## Yb2Cr2C3 in C2/m
r²SCAN results
remark: metallic, and in good metals electrons carry most of the heat
B/G: 2.16
speed of longitudinal sound waves: 4.87 km/s
transverse sound velocity: 2.61 km/s
average speed of sound: 2.91 km/s
θ_D: 366 K
minimum phonon thermal conductivity: 1.0 W/m·K